Calculated properties

| Crystal | Symmetry | System | Method | Remark | Result |
|---|---|---|---|---|---|
| ordered In₀.₆₂₅Ga₀.₃₇₅Te | I4/mmm | neutral Ga antisite on the Te site (next to 1 Ga and 5 In), 32-atom cell, from the pure elements | LDA | doubtful: it includes the strain energy of another functional's geometry | defect formation enthalpy ΔHf 1.2 eV |
| cadmium monoxide (CdO) | I4/mcm | (110) face, 10.8 Å film | OFR2 | - | conduction band minimum below the vacuum level 4.7 eV |